Computed values

formula; system; theory; shortest bond from adsorbate F to surface Mo [angstrom]
adsorbed CH3F on bare Mo(110); molecular adsorption, coverage 0.89 nm⁻²; rev-vdW-DF2; 2.42